{"compound": "rhombohedral OsRuFe₆C₈", "space_group": "R3", "method": "DFT-LDA", "ΔE_mix vs. R3 RuFe₃C₄ and R3 OsFe₃C₄ [meV per atom]": 0.263}